Calculated properties

formula; system; method; remark; result
ethylenediamine-promoted Si–O bond hydrolysis of the SiO2 cluster model SiF3-OSiH3 in water; extra explicit waters: 3, etchant: 1 M, mechanism: associative; PBE0-D3(BJ)/SMD//B3LYP-D4; "this method missed its lab check; the change with temperature is unreliable; another path, with a much lower barrier, may be taken instead"; log10 of the pseudo-first-order Eyring rate constant per bond in s⁻¹ at 80 °C and 1 mol/L etchant 5.9
CHOH_ad → CH_ad + OH_ad on ZrSi2(021) (Si-term., c < a < b); -; RPBE//rev-vdW-DF2; not checked against measurements; reaction energy with each species adsorbed separately -2.01 eV
amorphous Ga-Zn oxide (Ga:Zn = 1:5); "Zn atom (bonded to 4 O; 3.52 Å from the defect) at an O vacancy holding one H (charge +1; as H on metal; the missing O was bonded to 4 Zn; nearest metals Zn at 1.8 Å, Zn at 1.9 Å, Zn at 1.9 Å, Zn at 2.7 Å and Ga at 3.8 Å)"; LAK on r2SCAN geometries; "such values missed their lab check; a learned potential made the glass"; electric quadrupole interaction constant C_Q(⁶⁷Zn) 31.8 MHz
amorphous Ga2O3 (a-Ga2O3); "O atom (bonded to 3 Ga; 3.90 Å from the defect) at interstitial H (charge -1; as H on metal; nearest metals Ga at 1.5 Å, Ga at 1.9 Å, Ga at 2.9 Å, Ga at 3.2 Å and Ga at 3.3 Å)"; LAK on r2SCAN geometries; "such values missed their lab check; a learned potential made the glass; usually not the lowest form at this charge"; NQCC C_Q for ¹⁷O 4.20 MHz